DFT results

Task: estimate the RPBE result for the Ba2As (0001) surface (P-3m1, trigonal).
Answer: RPBE adsorption energy of H -0.52 eV, RPBE adsorption energy of CH3 0.29 eV and RPBE ΔΔE_ads (H − CH3) -0.81 eV

Task: estimate the DFT (r2SCAN) result for Sc6In2O (Fm-3m, cubic).
Answer: mean atomic volume 20 A^3/atom

Task: estimate the hybrid DFT (HSE06) result for Mg2V4O9 (C2/c, monoclinic).
Answer: computed smallest direct band-gap energy Eg,dir 1.11 eV

Task: estimate the r2SCAN0 result for beta-Sr2SiO4 (P21/c, monoclinic).
Answer: computed smallest direct band-gap energy Eg,dir 7.66 eV, mass density 4.60 g/cm3 and E_hull (compound itself excluded from the hull) -60 meV atom⁻¹
As measured, Sr2SiO4 (phase not stated) has a density of 4.5 g/cm³.

Q: What does DFT (r2SCAN) give for Dy4NiGa12 (Im-3m, cubic)?
A: The compression modulus is 87 GPa.

Q: What does DFT (r2SCAN) give for HfRuGa (P-62m, hexagonal)?
A: The mean atomic volume is 16 A^3/atom.

Q: What does DFT (r2SCAN) give for the Sr3Sc2O5Br2 (001) surface (I4/mmm, tetragonal)?
A: The ionization potential is 6.5 eV.

Task: estimate the DFT (r2SCAN) result for Mn2NF (Cm, monoclinic).
Answer: mean atomic volume 12 A^3/atom

Q: What does the study of doping limits (r2SCAN+rVV10, against HSE06's band edges) give for Bi4Te5S (Cm, monoclinic)?
A: The E_CBM − E_pin for n-type doping is 0.04 eV and the p-type dopability limit above the valence band edge is -0.06 eV.

Task: estimate the DFT (r2SCAN) result for the Nb3Ir5 (221) surface (Cmmm, orthorhombic).
Answer: work function Φ 4.8 eV

Task: estimate the DFT (r2SCAN) result for FePt4 (I4/m).
Answer: mass density 18.71 g/cm3, E_hull (compound itself excluded from the hull) 66 meV atom⁻¹, cohesive energy 5.67 eV/atom and total DOS at the Fermi energy 0.99 per eV per atom

Task: estimate the r2SCAN+rVV10 result for LiSc3Pt4 (Im-3m, cubic).
Answer: enthalpy of formation -1.1 eV/atom

Task: estimate the r2SCAN+U result for SrW2O6 (C2/m, monoclinic).
Answer: mean atomic volume 14 A^3/atom

Task: estimate the DFT (r2SCAN) result for VFeCoGa (F-43m, cubic).
Answer: magnetic moment per atom 0.0 μB/atom

Q: What does DFT (PBEsol) give for Ta2CrB2 (P4/mbm, tetragonal)?
A: The Wulff-shape surface energy Σγ_hkl A_hkl/ΣA_hkl is 3.83 J m-2, the fractional area of the dominant set of symmetry-equivalent faces on the Wulff polyhedron is 43 %, the flatness of the Wulff polyhedron is 1, the Wulff shape elongation is 1, the Wadell sphericity of the Wulff polyhedron is 0.96 and the 5 nm particle formation energy is -0.417 eV/atom.

Q: What does the study of a defect (r2SCAN, along one configuration coordinate) give for Rb replacing Ba in CaC2-type BaO2?
A: The full width at half height of the defect luminescence band at 300 K is 0.81 eV and the Huang-Rhys factor of the defect is 14.0.

Task: estimate the r2SCAN+rVV10 result for YAgTe2 (P-421m, tetragonal).
Answer: mass density 6.39 g/cm3, E_hull (compound itself excluded from the hull) 2 meV atom⁻¹ and cohesive energy 4.20 eV/atom
When it is measured, the density is 6.45 g/cm³ (tetragonal, AgGdTe2 type, X-ray).

Task: estimate the r2SCAN+U result for MgFeV(P2O7)2 (P1, triclinic).
Answer: magnetic moment per atom 0.0 μB/atom

Task: estimate the derived from a search for surface states (r2SCAN) result for PbTi3O7 (P21/m, monoclinic).
Answer: surface-to-bulk band gap ratio (semilocal DFT) 100 %

Task: estimate the DFT (r2SCAN) result for CaBe2Ge2-type NdIr2Si2.
Answer: compression modulus 186 GPa

Task: estimate the r2SCAN+D4 result for La3NS3 (Pnma, orthorhombic).
Answer: compression modulus 58 GPa

Q: What does DFT (r2SCAN) give for PtCuAl4 (P4/mmm)?
A: The rms Fermi velocity is 10.33 10⁵ m/s, the a-axis plasma frequency is 7.71 eV, the b-axis plasma frequency is 7.71 eV and the c-axis plasma frequency is 6.87 eV.

Task: estimate the DFT (r2SCAN) result for Ba3Fe2O6 (P21/c, monoclinic).
Answer: rigidity modulus 34 GPa and E-modulus 79 GPa

Task: estimate the r2SCAN+rVV10 result for Ca3VN3 (Cmcm, orthorhombic).
Answer: mass density 3.23 g/cm3, E_hull (compound itself excluded from the hull) -34 meV atom⁻¹ and cohesive energy 5.02 eV/atom